Simulation summary

When Al on Zn's site in ZnInGaO4 (R3m) (ordered model, charge +1, no free-carrier scattering, 1e20 defects/cm³) is calculated with HSE06 (partly with r2SCAN force constants) + T-matrix and Boltzmann transport (remark: the same calculation in r2SCAN missed its lab check on dopants that give free carriers; the defect's scattering is probably a little low; the real, disordered material conducts heat much less well), the mean phonon scattering rate at 0.5 THz due solely to defect-induced IFC changes is 0.0073 ns⁻¹, the mean phonon scattering rate at 1 THz due solely to defect-induced IFC changes is 0.13 ns⁻¹, the mean phonon scattering rate at 1.5 THz due solely to defect-induced IFC changes is 1.0 ns⁻¹ and the mean phonon scattering rate at 2 THz due solely to defect-induced IFC changes is 2.9 ns⁻¹.
We ran r2SCAN on r2SCAN+rVV10 geometries on heavily As-doped γ-InSe (R3m), [As] = 3.4×10²⁰ cm⁻³ (2% of Se sites) (bulk, supercell with neutral dopants, site next to 3 In in the lower (−z) half-layer, fixed undoped r2SCAN+rVV10 lattice, Wyckoff site symmetry 3m, spin-orbit coupling omitted) (remark: not checked against measurements; another form is close in energy, and other methods may prefer it) and found that its rms hole–defect scattering matrix element of the dopant multiplied by supercell volume Ω, for q = 0.62 Å⁻¹ at 0.27 eV from the valence band maximum is 240 eV Å³.
When the gas-phase dissociative ionization e⁻ + PtMe3(NH2) → PtMe2(NH2)⁺ + CH3 + 2 e⁻ is calculated with ωB97M-V//ωB97X-D3(BJ) (remark: not checked against measurements), the 0 K thermochemical limit for the reaction is 9.34 eV.
We ran r2SCAN on a Ga atom (bonded to 4 O; to 5 O without the defect; 2.37 Å from the defect) at an O vacancy holding one H (charge -1; as H on metal; the missing O was bonded to 3 Ga and 1 Zn; nearest metals Ga at 1.5 Å, Ga at 1.8 Å, Zn at 2.2 Å, Ga at 2.4 Å and Zn at 3.4 Å) in amorphous In-Ga-Zn oxide (In:Ga:Zn = 1:4:1) (remark: not checked against measurements; a learned potential made the glass; it may ionize in a larger cell; metals trap two of the electrons, and in HSE06 such forms are almost never as stable as charge +1; without the cell's charged background, about 0.2 eV higher per unit of positive charge; with the core hole its sign may differ) and found that its initial-state contribution to the Ga 1s binding energy shift from the average over Ga atoms in the defect-free film is -0.02 eV and its initial-state Ga 1s core-level binding energy shift relative to the same atom in the defect-free structure is 0.01 eV.
When V on Si's site in Ti5Si3 (P63/mcm) is calculated with RPBE on r2SCAN geometries (remark: not checked against measurements), the defect formation energy of dissolved V, chemical potentials fixed by bulk V and bulk Si is 2.85 eV.
When the reaction GaCl3(g) → GaCl2* + Cl* (dissociative adsorption; GaCl2 goes to the Sb atom and Cl to the In atom) at two bonded surface atoms (bare In and bare Sb) on bare InSb(110) surface (lateral cell area of 1.80 nm²) is calculated with RPBE//r2SCAN+rVV10 (remark: r2SCAN+rVV10 missed its lab check on barriers), the Ea from the adsorbed state is 0.66 eV, the ΔETS with reactants at infinite separation as reference is -0.34 eV and the barrier for the reverse reaction is 0.22 eV.
When the 30 In atoms in In-Ga-Zn oxide (amorphous, 5:1:6 metal atomic ratio) (melt-quench model no. 6, without defects) is calculated with r2SCAN (remark: not checked against measurements; a learned potential made the glass), the initial-state ΔBE(In 1s), avg. of the 17 atoms bonded to 5 O vs. avg. of all In is 0.12 eV and the initial-state ΔBE(In 1s), avg. of the 13 atoms bonded to 6 O vs. avg. of all In is -0.16 eV.
We ran HSE06 on r2SCAN geometries on an O atom (bonded to 2 In and 2 Zn; 3.37 Å from the defect) at interstitial H (charge +1; as a hydroxyl; nearest metals Zn at 2.3 Å, In at 2.7 Å, Zn at 2.8 Å, In at 2.9 Å and Zn at 3.0 Å) in amorphous oxide of In and Zn in the atomic ratio 1:2 (remark: such values missed their lab check; a learned potential made the glass; includes a lasting rearrangement of the glass) and found that its ¹⁷O quadrupolar coupling constant C_Q is 1.83 MHz.
When the V_Al–V_N center in wurtzite AlN (P63mc) (total spin moment of 0 μB in the 0 charge state and 1 μB in the -1 charge state) is calculated with DD-r2SCAN (remark: a lower electronic state was found; such barriers missed their lab check, and real ones can be far lower), the height of the crossing point above the initial-state minimum in the configuration coordinate diagram, electron capture at q = 0 is 1.60 eV and the activation barrier for capture of an electron at charge 0, Marcus model is 1.03 eV.
We ran RPBE//r2SCAN+rVV10 on the etch step (*Si)2(*SiBr)SiBr + MeOH(g) → (*Si)2(*SiBr)Si(OCH3) + HBr(g) (MeOH replacing Br) on Si(100)(2×1) with two Br atoms per dimer (one on each Si) (1.18 nm² slab model) (remark: r2SCAN+rVV10 missed its lab check on barriers) and found that its Ea (from the adsorbed state) is 1.73 eV, its saddle-point energy relative to the separated-reactant asymptote is 1.80 eV, its ΔE‡_rev (adsorbed products → TS) is 1.52 eV and its overall reaction barrier, taken as the greatest climb from any state to a later one on the energy profile including desorption is 1.80 eV.
We ran r2SCAN+rVV10 on rock-salt MgO with 2 B for Mg and 2 N for O in 16 formula units (lowest arrangement found, stress-free, space group Cc) (remark: not checked against measurements; the rock-salt cell is probably only metastable) and found that its average length of the bonds to magnesium is 2.096 angstrom, its minimum bond length around Mg is 1.947 angstrom, its effective coordination number of Mg is 5.7, its maximum displacement d_max of Mg from its ideal site is 0.24 angstrom, its average length of the bonds to boron is 1.433 angstrom and its minimum bond length around B is 1.414 angstrom.
We ran HSE06 on a P_In center in zinc blende InP (charge +1, spin 1/2, about C3v symmetry, nucleus: In with 4 P at 2.54 to 2.61 Å, 6.44 Å from the atom with the most spin, mean of 3 alike) (remark: its structure isn't quite that of the measured centre; the isotropic part lacks core polarization) and found that its ¹¹⁵In isotropic hyperfine constant is 98.2 MHz and its ¹¹⁵In dipolar hyperfine coupling T (A∥ = A_iso + 2T) is 5.31 MHz.
When the O_Se–V_Se center in 2H-WSe2 (P63/mmc) (2H polytype, at the measured lattice, charge 0, C3v symmetry, local vibrational mode: the 2nd highest of 2, 2-fold degenerate) is calculated with RPBE, the wave number within the harmonic approximation is 476 cm⁻¹.
When aqueous-phase Si-N cleavage by HF + HCl in Si(OH)F2-NHSiH3 (SiN cluster model) (microsolvated by 3 additional H2O, c(preassociated etchant) = 1 mol/L, associative path) is calculated with LC-ωPBE-D3(BJ)/SMD//B3LYP-D4 (remark: this method missed its lab check; ωB97M-V's Si-N barriers are far below those from measured etch rates), the activation free energy at 25 °C (largest rise from the reactants or any earlier minimum) is 46.3 kJ/mol and the log10 k (Eyring, per bond, k in s⁻¹, 25 °C, 1 M preassociated etchant) is 4.7.
We ran HSE06 ΔSCF on r2SCAN geometries on Ga on Ge's site next to interstitial F in diamond-cubic Ge (Fd-3m) (at the measured lattice, charge 0, atom: Ga with 1 F at 1.93 Å and 3 Ge at 2.39 to 2.40 Å, part of the defect) (remark: such values missed their lab check, which had only other elements; one k-point can split like atoms by about 0.3 eV) and found that its Ga 2p core-level shift with respect to Ga_Ge in the -1 charge state is 0.71 eV.
When an O atom (bonded to 4 In; 3.97 Å from the defect) at an O vacancy holding two H (charge 0; as two H on metals; the missing O was bonded to 2 In and 2 Zn; nearest metals Zn at 2.1 Å, In at 2.3 Å, In at 2.5 Å, In at 3.0 Å and Zn at 3.3 Å) in amorphous oxide of In and Zn in the atomic ratio 2:1 is calculated with r2SCAN (remark: such values missed their lab check; a learned potential made the glass; includes a lasting rearrangement of the glass), the ¹⁷O quadrupolar coupling constant C_Q is 1.90 MHz and the quadrupolar asymmetry parameter ηQ is 0.49.
We ran r2SCAN on r2SCAN+rVV10 geometries on the reaction Zn-O + HF → Zn-F + H-O of one molecule with one Zn-O bond in ZnSnO3 (amorphous) (single representative site, r(Zn–O) = 1.99 Å, 4 O on the attacked Zn, 4 Zn on the leaving O, angles to the bond 90°/109°/113°) (remark: the same calculation in r2SCAN+rVV10 missed its lab check on reaction energies; a learned potential made the glass; other bonds change too; the search is unsure in glasses with a metal; the molecule falls apart with no barrier) and found that its reaction energy relative to the gas-phase molecule and the pristine glass (negative = exothermic) is 0.14 eV.
When a Ga atom (bonded to 4 O; 2.31 Å from the defect) at interstitial H (charge -1; as a hydroxyl; nearest metals Ga at 2.3 Å, In at 2.7 Å, In at 2.8 Å, In at 2.9 Å and In at 3.1 Å) in amorphous oxide of In and Ga in the atomic ratio 3:1 is calculated with HSE06 on r2SCAN geometries (remark: such values missed their lab check; a learned potential made the glass; metals trap two of the electrons, and in HSE06 such forms are almost never as stable as charge +1; includes a lasting rearrangement of the glass), the gallium-71 quadrupolar coupling C_Q is -21.7 MHz.
We ran TASK on r2SCAN+rVV10 geometries on 2H-WS2 (space group P63/mmc) doped with 2.3×10²¹ cm⁻³ fluorine occupying 6.25% of the sulfur sites (layered bulk, q = 0 dopants in a periodic supercell, cell fixed at the host r2SCAN+rVV10 lattice, dopant site m, spin-orbit coupling not included) (remark: not checked against measurements; another form is close in energy, and other methods may prefer it; one dopant per cell can't show mixed charge states) and found that its free-carrier-to-dopant ratio n_free/N_dop (carriers in host bands) is 0.00.
We ran optB88-vdW//rev-vdW-DF2 on surface-bound Cl atom on Al-terminated Ni2Al3(10-11) (remark: the same calculation in rev-vdW-DF2 missed its lab check on binding energies) and found that its harmonic ΔG_ads at 200 °C, 10 Pa is -3.37 eV, its harmonic ΔG_ads at 300 °C, 10 Pa is -3.17 eV and its harmonic ΔG_ads at 400 °C, 10 Pa is -2.97 eV.
We ran r2SCAN+rVV10 on the ligand transfer F* + SOCl2 → Cl* + SOFCl, which hands Cl to a top Al atom (originally bonded to 4 F and 2 O) on a-AlOF (A = 1.39 nm² per surface cell) (remark: this method missed its lab check on barriers; a higher saddle may lie on the way; a lower path may exist; one site of one small amorphous model; the barrier may be largely the molecule's release from another site; the starting site has a lower form) and found that its Ea from the adsorbed state is 1.43 eV, its saddle-point energy relative to the separated reactants is 0.43 eV and its reverse activation barrier relative to an intermediate is 0.03 eV.
We ran r2SCAN on r2SCAN+rVV10 geometries on a Mg atom (bonded to 4 C, and to 2 N of the surface) of intact adsorbed MgCp2 on clean GaN(10-10) surface (adsorption density 1.01 nm⁻²) (remark: partly dissociated, with a bond stretched by over 18%) and found that its Bader effective charge of magnesium in the ground state is 1.65 e, its Bader charge on Mg in the core-hole state, including the charge of the hole is 2.06 e and its screening electrons gained by the adsorbate with the core hole (Bader count, which overstates charge transfer) is 0.32.
When the Cl_C–P_Si center in 4H-SiC (P63mc) (4H polytype, charge -1, spin 1/2, on the hexagonal site of C and the quasi-cubic site of Si, about C1 symmetry, nucleus: C with 4 Si at 1.84 to 1.89 Å, 1.84 Å from the atom with the most spin) is calculated with HSE06 (remark: rough, as it's sensitive to the k-mesh), the isotropic HFCC for ¹³C is 22.1 MHz and the dipolar part of the ¹³C hyperfine interaction, (A∥ − A_iso)/2 is 2.82 MHz.
We ran binary-encounter-Bethe (BEB) theory on G0W0 levels//ωB97X-D3(BJ) on gaseous ZrH2F2 (name: difluorodihydridozirconium) (remark: not checked against measurements) and found that its electron-impact TICS at 100 eV is 7.41 Å², its electron-impact TICS at 200 eV is 6.32 Å², its electron-impact TICS at 500 eV is 3.97 Å² and its electron-impact TICS at 1000 eV is 2.48 Å².